{"compound": "BaPbF6", "space_group": "R-3", "method": "r2SCAN with HSE06 band edges", "remark": "only lower bounds", "n-type Fermi-level limit below the conduction band edge [eV]": 0.96}